Formula, Symmetry, Functional, Result
Sr3Al11, "Immm, no. 71", r2SCAN, "electrons per atom (filled shells, Al 3p) 2.3; band centre from the Fermi level (filled shells, Al 3p) -2.99 eV"
Hf2Zr2Co2In5, "P2/m, no. 10", r2SCAN, "electrons per atom (filled shells, In 5s) 1.1; band centre from the Fermi level (filled shells, In 5s) -5.97 eV; electrons per atom (filled shells, In 5p) 2.2; band centre from the Fermi level (filled shells, In 5p) -2.95 eV"
YNiSb2, "P4/nmm, no. 129", r2SCAN, "electrons per atom (filled shells, Y 4d) 2.2; band centre from the Fermi level (filled shells, Y 4d) -2.80 eV; electrons per atom (filled shells, Ni 3d) 9.0; band centre from the Fermi level (filled shells, Ni 3d) -1.83 eV; electrons per atom (filled shells, Sb 5s) 1.6; band centre from the Fermi level (filled shells, Sb 5s) -9.77 eV"
Ag4Hg3Sn2Se9, "P1, no. 1", r2SCAN+rVV10, "electrons per atom (filled shells, Sn 5p) 2.0; electrons per atom (filled shells, Se 4p) 4.7; band centre from the valence band top (filled shells, Se 4p) -2.68 eV"
TiNiZn3, "Pm-3m, no. 221", r2SCAN, "electrons per atom (filled shells, Ti 3d) 3.4; band centre from the Fermi level (filled shells, Ti 3d) -1.67 eV; electrons per atom (filled shells, Ni 3d) 9.0; band centre from the Fermi level (filled shells, Ni 3d) -1.92 eV; electrons per atom (filled shells, Zn 3d) 9.9; band centre from the Fermi level (filled shells, Zn 3d) -7.38 eV"
SrCaCuAs2, Cmc21, r2SCAN, "electrons per atom (filled shells, Cu 3d) 9.7; band centre from the Fermi level (filled shells, Cu 3d) -2.57 eV; electrons per atom (filled shells, As 4s) 1.8; band centre from the Fermi level (filled shells, As 4s) -10.06 eV; electrons per atom (filled shells, As 4p) 4.6; band centre from the Fermi level (filled shells, As 4p) -1.81 eV"
CaRhZnGe2, "I-4m2, no. 119", r2SCAN, "electrons per atom (filled shells, Ge 4p) 3.4; band centre from the Fermi level (filled shells, Ge 4p) -3.29 eV"
La2RuAgGa, "P2_1/m, no. 11", r2SCAN, "electrons per atom (filled shells, La 5d) 2.1; band centre from the Fermi level (filled shells, La 5d) -2.03 eV; electrons per atom (filled shells, La 4f) 0.2; band centre from the Fermi level (filled shells, La 4f) -1.62 eV; electrons per atom (filled shells, Ru 4d) 7.4; band centre from the Fermi level (filled shells, Ru 4d) -2.08 eV"
Li3GaSiO5, Pna21, r2SCAN, "electrons per atom (filled shells, O 2p) 5.2; band centre from the valence band top (filled shells, O 2p) -2.13 eV"
C12H16Cl2O2, "P2_1/c, no. 14", r2SCAN+rVV10, "electrons per atom (filled shells, C 2p) 2.8; band centre from the valence band top (filled shells, C 2p) -5.54 eV; electrons per atom (filled shells, H 1s) 0.7; band centre from the valence band top (filled shells, H 1s) -5.87 eV; electrons per atom (filled shells, O 2p) 4.3; band centre from the valence band top (filled shells, O 2p) -4.92 eV"
Y5Ni6In11, Cmmm, r2SCAN, "electrons per atom (filled shells, Y 4d) 2.1; band centre from the Fermi level (filled shells, Y 4d) -2.39 eV; electrons per atom (filled shells, Ni 3d) 8.9; band centre from the Fermi level (filled shells, Ni 3d) -1.85 eV; electrons per atom (filled shells, In 5s) 1.1; band centre from the Fermi level (filled shells, In 5s) -6.16 eV"
TiCoRhIr, "Pmmm, no. 47", r2SCAN, "electrons per atom (filled shells, Ir 5d) 8.0; band centre from the Fermi level (filled shells, Ir 5d) -3.21 eV"
La2CrPt3As4, P-4m2, r2SCAN, "electrons per atom (filled shells, La 5d) 2.1; band centre from the Fermi level (filled shells, La 5d) -3.20 eV; electrons per atom (filled shells, La 4f) 0.2; band centre from the Fermi level (filled shells, La 4f) -2.02 eV; electrons per atom (filled shells, Cr 3d) 5.0; band centre from the Fermi level (filled shells, Cr 3d) -1.97 eV"
Mg3Nb2O8, "C2/m, no. 12", r2SCAN, "electrons per atom (filled shells, Nb 4d) 2.6; band centre from the valence band top (filled shells, Nb 4d) -3.25 eV; electrons per atom (filled shells, O 2p) 5.1; band centre from the valence band top (filled shells, O 2p) -2.08 eV"
Cu2GaTe2S, "Cc, no. 9", r2SCAN, "electrons per atom (filled shells, Cu 3d) 9.7; band centre from the Fermi level (filled shells, Cu 3d) -2.35 eV; electrons per atom (filled shells, Ga 4s) 1.1; band centre from the Fermi level (filled shells, Ga 4s) -7.32 eV; electrons per atom (filled shells, Ga 4p) 1.9; electrons per atom (filled shells, Te 5s) 1.7"
palladium(II) fluorosulfate, "P-3, no. 147", r2SCAN+rVV10, "electrons per atom (filled shells, Pd 4d) 8.4; band centre from the valence band top (filled shells, Pd 4d) -1.90 eV; electrons per atom (filled shells, S 3p) 1.3; band centre from the valence band top (filled shells, S 3p) -7.27 eV; electrons per atom (filled shells, O 2p) 4.8; band centre from the valence band top (filled shells, O 2p) -4.00 eV"
ScTiRh2, P4/mmm, r2SCAN, "electrons per atom (filled shells, Sc 3d) 1.8; band centre from the Fermi level (filled shells, Sc 3d) -3.10 eV; electrons per atom (filled shells, Ti 3d) 2.7; band centre from the Fermi level (filled shells, Ti 3d) -2.68 eV; electrons per atom (filled shells, Rh 4d) 8.4; band centre from the Fermi level (filled shells, Rh 4d) -3.34 eV"
HgGeF6, R-3, r2SCAN, "electrons per atom (filled shells, Hg 5d) 9.9; band centre from the valence band top (filled shells, Hg 5d) -2.99 eV; electrons per atom (filled shells, Ge 4s) 0.5; band centre from the valence band top (filled shells, Ge 4s) -7.15 eV; electrons per atom (filled shells, Ge 4p) 0.7; band centre from the valence band top (filled shells, Ge 4p) -4.11 eV"
YAg2SnS4, "P2/m, no. 10", r2SCAN, "electrons per atom (filled shells, Ag 4d) 9.8; band centre from the Fermi level (filled shells, Ag 4d) -3.72 eV; electrons per atom (filled shells, Y 4d) 1.8; electrons per atom (filled shells, Sn 5s) 1.6; band centre from the Fermi level (filled shells, Sn 5s) -6.43 eV; electrons per atom (filled shells, Sn 5p) 1.8"
CsSc(HPO4)2, P21/c, r2SCAN, "electrons per atom (filled shells, P 3p) 1.1; band centre from the valence band top (filled shells, P 3p) -4.99 eV; electrons per atom (filled shells, O 2p) 5.0; band centre from the valence band top (filled shells, O 2p) -2.74 eV"
TaCoNiPt, Pmmm, r2SCAN, "electrons per atom (filled shells, Ta 5d) 4.0; band centre from the Fermi level (filled shells, Ta 5d) -4.03 eV; electrons per atom (filled shells, Co 3d) 7.9; band centre from the Fermi level (filled shells, Co 3d) -2.28 eV; electrons per atom (filled shells, Ni 3d) 8.8; band centre from the Fermi level (filled shells, Ni 3d) -2.56 eV"
BaOsGa3, "Pm-3m, no. 221", r2SCAN, "electrons per atom (filled shells, Ga 4p) 2.1; band centre from the Fermi level (filled shells, Ga 4p) -3.30 eV"
GdYO3, Pnma, r2SCAN, "electrons per atom (filled shells, O 2p) 4.9; band centre from the valence band top (filled shells, O 2p) -1.35 eV"
sulvanite-type Cu3NbTe4, -, r2SCAN+rVV10, "electrons per atom (filled shells, Cu 3d) 9.8; band centre from the valence band top (filled shells, Cu 3d) -2.58 eV; electrons per atom (filled shells, Nb 4d) 4.4; band centre from the valence band top (filled shells, Nb 4d) -2.58 eV; electrons per atom (filled shells, Te 5s) 1.8; band centre from the valence band top (filled shells, Te 5s) -11.34 eV"
RaBe2N2, I4/mcm, r2SCAN, "electrons per atom (filled shells, N 2p) 4.5; band centre from the valence band top (filled shells, N 2p) -1.93 eV"
Sr3GaAl3, "C2/m, no. 12", r2SCAN, "electrons per atom (filled shells, Ga 4s) 1.2; band centre from the Fermi level (filled shells, Ga 4s) -6.55 eV; electrons per atom (filled shells, Ga 4p) 2.8; band centre from the Fermi level (filled shells, Ga 4p) -2.49 eV; electrons per atom (filled shells, Al 3p) 2.7; band centre from the Fermi level (filled shells, Al 3p) -1.70 eV"
Ba3ScIrO6, "R-3c, no. 167", r2SCAN, "electrons per atom (filled shells, O 2p) 5.1; band centre from the valence band top (filled shells, O 2p) -3.40 eV"
La6PtGa2, P-62m, r2SCAN, "electrons per atom (filled shells, Ga 4s) 1.2; band centre from the Fermi level (filled shells, Ga 4s) -5.76 eV; electrons per atom (filled shells, Ga 4p) 2.2; band centre from the Fermi level (filled shells, Ga 4p) -1.19 eV"
C15H18NOP, P21, r2SCAN+rVV10, "electrons per atom (filled shells, C 2p) 2.9; band centre from the valence band top (filled shells, C 2p) -5.24 eV; electrons per atom (filled shells, H 1s) 0.7; band centre from the valence band top (filled shells, H 1s) -5.98 eV; electrons per atom (filled shells, P 3p) 3.2; band centre from the valence band top (filled shells, P 3p) -3.30 eV"
Ac2NSBr, "C2/m, no. 12", r2SCAN+rVV10, "electrons per atom (filled shells, Ac 6d) 1.6; band centre from the valence band top (filled shells, Ac 6d) -2.54 eV; electrons per atom (filled shells, Ac 5f) 0.4; band centre from the valence band top (filled shells, Ac 5f) -2.26 eV; electrons per atom (filled shells, N 2p) 3.8; band centre from the valence band top (filled shells, N 2p) -0.92 eV"
SrNi3Ge2, "P6_3/mmc, no. 194", r2SCAN, "electrons per atom (filled shells, Ni 3d) 8.9; band centre from the Fermi level (filled shells, Ni 3d) -1.93 eV; electrons per atom (filled shells, Ge 4s) 1.6; band centre from the Fermi level (filled shells, Ge 4s) -9.07 eV; electrons per atom (filled shells, Ge 4p) 3.4; band centre from the Fermi level (filled shells, Ge 4p) -3.33 eV"
Na4AgTeO6, "C2/c, no. 15", r2SCAN, "electrons per atom (filled shells, O 2p) 5.1; band centre from the valence band top (filled shells, O 2p) -2.82 eV"